Simulation summary

r2SCAN+rVV10//rev-vdW-DF2 gives the reaction MoHCp(CO)3* → MoH(cyclo[CCHCHCHCH])(CO)3* + H* on Mo(110) precovered with 11.4 H per nm² (simulation cell of 1.75 nm² in the surface plane) (remark: the same calculation in rev-vdW-DF2 missed its lab check on clean surfaces' barriers; it may split as it lands; the barrier may be far too high, as the path may not begin at the reactant's lowest pose) an activation barrier from the adsorbed reactant of 2.00 eV.